Calculated properties

With LAK on r2SCAN geometries, we obtain for an O atom (bonded to 3 In; 3.80 Å from the defect) at interstitial H (charge +1; as a hydroxyl; nearest metals Ga at 2.4 Å, In at 2.6 Å, In at 2.8 Å, In at 2.9 Å and Zn at 3.2 Å) in amorphous indium gallium zinc oxide with an atomic ratio of In:Ga:Zn = 10:1:1 (remark: such values missed their lab check; a learned potential made the glass; includes a lasting rearrangement of the glass) an oxygen-17 quadrupolar coupling C_Q of 3.27 MHz.
Calculations on a Hf atom (bonded to 6 O at 1.92 to 2.24 Å; 2.4 Å from the defect's centre; 2.3 Å into the amorphous HfO2 from the SiO2/HfO2 interface nearest the channel's upper face) at an O vacancy (charge +2; 1.1 Å into the amorphous HfO2 from the SiO2/HfO2 interface nearest the channel's upper face) in a stack of HfO2/SiO2/Si(001) with PBEsol ΔSCF on HSE06 geometries (remark: atoms' shifts narrowly missed their lab check; one small model of the interface; includes a wider rearrangement of the stack; a final state kept from drawing electrons into an empty level; the frozen core made Hf's shifts 21% too large in test molecules) yield a Hf 4f XPS peak shift toward higher binding energy from the average position inside the amorphous HfO2 before the defect is introduced of 0.23 eV, an initial-state contribution to the Hf 4f core-level shift relative to the mean line position inside defect-free amorphous HfO2 of 0.16 eV and a final-state contribution to the Hf 4f core-level shift relative to the mean line inside defect-free amorphous HfO2 of 0.07 eV.
With DFT-r2SCAN, we obtain for an O atom (bonded to 3 In and 1 Zn; 2.87 Å from the defect) at interstitial H (charge +1; as a hydroxyl; nearest metals In at 2.6 Å, Ga at 2.6 Å, In at 2.7 Å, In at 3.1 Å and In at 3.2 Å) in amorphous In-Ga-Zn oxide (In:Ga:Zn = 2:1:3) (remark: not checked against measurements; a learned potential made the glass; includes a lasting rearrangement of the glass; without the cell's charged background, about 0.2 eV higher per unit of positive charge; with the core hole its sign may differ) an initial-state O 1s core-level binding energy shift relative to the O average in the defect-free film of -0.02 eV and an initial-state chemical shift of the O 1s XPS binding energy from the same atom's defect-free value of -0.09 eV.
With DFT-HSE06, we obtain for Ag on N's site in free-standing monolayer h-BN (remark: such values missed their lab check) a transition level ε(+2/+1) measured from the VBM of -0.65 eV, a (+2/+1) transition level referenced to vacuum of -7.22 eV, a transition level ε(+1/0) measured from the VBM of 1.37 eV and a (+1/0) transition level referenced to vacuum of -5.20 eV.